According to PBEsol0, Cs2I6Po in I4/m has a calculated min. direct gap of 3.079 eV.
At the PBE0 level, Hg2MgSeTe2 in P3m1 (same cell size and shape as CdHg2SeTe2) shows a calculated min. direct gap of 0.883 eV.
According to TASK, InNaO4Sn in I-4 has a calculated min. direct gap of 3.640 eV.
According to DD-r2SCANH, Sc2AlN3 in C2/m (+2.25% shear strain between [010] and [100]) has a calculated min. direct gap of 2.554 eV.
According to GW (G0W0@r2SCAN), ordered Mg0.4Zn0.6S0.8Te0.2 in R3m has a calculated min. direct gap of 1.707 eV.
According to DFT (r2SCAN), AlCd2NaS4 in I-42m has a calculated min. direct gap of 2.559 eV.
According to AM05, Si in C2/m (biaxially strained by +1.5% in the (001) plane) (remark: doubtful: the gap is so narrow that the bands may be crossed or inverted) has a calculated min. direct gap of 0.279 eV. In the lab, unstrained Si (Fd-3m) shows a smallest direct gap of 3.37 eV (298 K).
According to HISS+SOC, AlHO3Sr2 in I4mm (biaxially strained by -1.5% in the (110) plane) has a calculated min. direct gap of 6.753 eV.
According to BEEF-vdW, F5InSn in Immm has a calculated min. direct gap of 2.756 eV.
At the optB88-vdW level, ordered In0.75Al0.25N in Cm shows a calculated min. direct gap of 0.357 eV.
According to hybrid DFT (HSE06), ordered Sr0.8Ca0.2Te in I4/mmm has a calculated min. direct gap of 2.493 eV.
According to TASK, B5N4Sb in I-4 has a calculated min. direct gap of 3.583 eV.
According to hybrid DFT (HSE06), SrAgSeCl in P4/nmm has a calculated min. direct gap of 2.040 eV.
According to HSE06+D3(BJ), GaScSe6Zn3 in R3m has a calculated min. direct gap of 0.568 eV.
At the hybrid DFT (HSE06) level, Ba2AgAuSb2 in Pc (+1% uniaxial strain along [100]) shows a calculated min. direct gap of 0.459 eV.
According to SCAN0, B3N2P in R32 has a calculated min. direct gap of 4.040 eV.
According to hybrid DFT (HSE06), O4Sc2Sr in Pnma has a calculated min. direct gap of 5.170 eV.
According to PBEsol+SOC, Bi2ClLuO4 in P4/mmm (same cell size and shape as SmBi2O4Cl) has a calculated min. direct gap of 1.295 eV.
According to WC, zinc-blende AsGa has a calculated min. direct gap of 0.341 eV. Experimentally, it has a band gap of 1.4 eV (300 K).
At the LC-ωPBE level, B2NP in P3m1 (biaxially strained by +3% in the (11-20) plane) shows a calculated min. direct gap of 6.401 eV.
At the hybrid DFT (HSE06) level, AgGaHg2Te4 in I-42m (biaxially strained by +2.4% in the (001) plane) shows a calculated min. direct gap of 0.451 eV, an energy difference ΔE with respect to the unstrained lattice of 4.437 meV/atom and a mean in-plane normal stress in the tension-positive convention of 1.027 GPa.
At the hybrid DFT (HSE06) level, I5In4Rb in I4/m (+2.25% (001) biaxial strain, out-of-plane dimension fixed) shows a calculated min. direct gap of 2.565 eV, an energy difference ΔE with respect to the unstrained lattice of 4.290 meV/atom and a mean in-plane normal stress in the tension-positive convention of 0.614 GPa.
At the GW (G0W0@r2SCAN) level, ordered Mg0.25Cd0.25Hg0.5Se in I-42m (uniaxial [100] strain of -0.8%) shows a calculated min. direct gap of 1.078 eV.
At the hybrid DFT (HSE06) level, Cu2O2Sr in I4_1/amd (uniaxial [001] strain of -2%) shows a calculated min. direct gap of 3.281 eV. Experimentally, unstrained Cu2O2Sr (tetragonal, I41/amd) has a band gap of 3.3 eV (direct).